Compound	Functional	Remark	Log10 of the forward rate constant in s⁻¹ (200 °C)	Log10 of the forward rate constant in s⁻¹ (300 °C)	Log10 of the forward rate constant in s⁻¹ (400 °C)	Log10 of the backward rate constant in s⁻¹ (300 °C, per site at unit coverages)
the reaction CCOH* → CCO* + H* on Ru(0001)	harmonic transition-state theory on rev-vdW-DF2	this method missed its lab check on barriers	4.0	5.7	6.9	-1.5
NHN* dissociation to NH* + N* at the (321) surface of molybdenum	harmonic transition-state theory on r²SCAN+rVV10//rev-vdW-DF2	the same calculation in rev-vdW-DF2 missed its lab check on barriers	12.8	12.9	12.9	-8.7